| Compound | Space group | System | Functional | Remark | Calculated E<sub>g</sub> [eV] |
|---|---|---|---|---|---|
| CdSnSe<sub>2</sub> | P4/mmm | fixed CdPbSe<sub>2</sub> cell | HSE06 | - | 0.00 |
| Pb<sub>3</sub>CdSe<sub>4</sub> | C2/m | -2.25% (010) biaxial strain, out-of-plane dimension fixed | HSE12 | doubtful: the k-points may have missed a band edge, or a crossing of bands | 1.30 |
| Ba2SeS | P4/mmm | - | revPBE0 | - | 3.75 |
| half-Heusler NbIrGe | - | - | HSE06 | - | 1.34 |
| ordered Ba<sub>0.25</sub>Sr<sub>0.75</sub>O | Pm-3m | - | HSE06 | - | 3.89 |
| CdHg<sub>2</sub>ZnS<sub>4</sub> | Cm | -1.5% strain along [100], no Poisson relaxation | GW (G0W0 from HSE06) | - | 1.55 |
| Ba<sub>4</sub>SiGeO<sub>8</sub> | Pmn2<sub>1</sub> | 4 GPa | PBEsol | - | 4.66 |
| ordered PbS<sub>0.75</sub>Te<sub>0.25</sub> | R3m | - | HSE06 | - | 1.60 |
| TiMnRhGe | F-43m | +1.6% biaxial strain in the (001) plane | LAK | - | 0.36 |
| TaNb3C2N2 | P-6m2 | - | LDA (VWN) | - | 0.00 |
| CoPd<sub>7</sub> | Fm-3m | - | AM05 | - | 0.00 |
| ordered Sn<sub>0.5</sub>Ge<sub>0.5</sub> | Cm | - | HSE03 | - | 0.00 |